## hydroxylated monoclinic HfO2(-111), with 2.3 terminal OH and 2.3 bridging OH per nm², surface Hf atom (bonded to 6 O, and to N of the adsorbate; 1.8 Å below the adsorbate-free surface's top heavy atom; one of 2 alike) beside reacted Zr(NMe2)4 (split into C6H18N3Zr (on Hf and O) and C2H7N (with H from the slab, with no bond to the surface)), coverage 0.76 per nm²
HSE06 ΔSCF on r2SCAN+rVV10 geometries results
remark: its lab check passed, but had no case like this; other products may be lower; less sure for a transition metal in a compound
ΔEB(Hf 4f7/2) relative to the substrate line: -0.02 eV

## hydroxylated α-cristobalite SiO2(101) (single silanols, 4.9 OH/nm²), Hf atom (in C7H12HfNO2; bonded to 2 O, N and 5 C, and to O of the surface) of the adsorbed product of the step O-Hf(C5H5)(NMe2)2* + H2O2 → O-Hf(C5H5)(NMe2)(OOH)* + HNMe2 (earlier: HfCp(NMe2)3 binds at O-H and loses NMe2 as HNMe2), 0.61 nm⁻² coverage
PBEsol ΔSCF on r2SCAN+rVV10 geometries results
remark: not checked against measurements; the product may have lower forms; less sure for a transition metal in a compound
Hf 4f7/2 binding energy shift with respect to Hf coordinated by 3 N and 5 C in gas-phase CpHf(NMe2)3: 0.93 eV

## bare (110) surface of rutile TiO2, Hf atom (in C6H18HfN3; bonded to 3 N, and to 3 O of the surface) of the adsorbed product of the step Hf(NMe2)4 → Hf(NMe2)3* + NMe2*, 0.87 nm⁻² coverage
PBEsol ΔSCF on r2SCAN+rVV10 geometries results
remark: not checked against measurements; the product may have lower forms; less sure for a transition metal in a compound
Hf 4f7/2 binding energy shift relative to Hf bonded to 4 N in gas-phase Hf(NMe2)4: 1.37 eV

## Si3N4(0001) (β phase, NH2: 6.0 nm⁻², NH: 6.0 nm⁻²), Hf atom (in Br3Hf; bonded to 3 Br, and to 4 N of the surface) of the adsorbed product of the step N-H* + HfBr4 → N-HfBr3* + HBr, 0.67 nm⁻² coverage
HSE06 ΔSCF on r2SCAN+rVV10 geometries results
remark: not checked against measurements; the product may have lower forms; less sure, as electrons probably drifted into a level that the hole pulls down; less sure for a transition metal in a compound
ΔEB(Hf 4f7/2) relative to Hf bound to 4 Br in HfBr4(g): -3.62 eV

## clean β-Ga2O3(010) surface, Hf atom (in Cl3Hf; bonded to 3 Cl, and to 2 O of the surface) of the adsorbed product of the step HfCl4 → HfCl3* + Cl*, 0.73 nm⁻² coverage
PBEsol ΔSCF on r2SCAN+rVV10 geometries results
remark: not checked against measurements; the surface is metastable, as it has a lower form; the product may have lower forms; less sure for a transition metal in a compound
ΔEB(Hf 4f7/2) relative to Hf bound to 4 Cl in HfCl4(g): -1.31 eV

## AlN(10-10) with 1 ML of NH2 on Al and 1 ML of H on N (1 ML = one per top-layer atom of that element), Hf atom (in H4HfN2; bonded to 2 N, and to 3 N of the surface) of the adsorbed product of the step N-H* + N-Hf(NH2)3* → (N)2Hf(NH2)2* + NH3 (earlier: HfCl4 binds at N-H and loses Cl as HCl, then NH3 replaces the grafted group's Cl with NH2, releasing HCl (three times)), 1.08 nm⁻² coverage
PBEsol ΔSCF on r2SCAN+rVV10 geometries results
remark: not checked against measurements; the product may have lower forms; less sure for a transition metal in a compound
ΔEB(Hf 4f7/2) relative to Hf bound to 4 Cl in HfCl4(g): -4.10 eV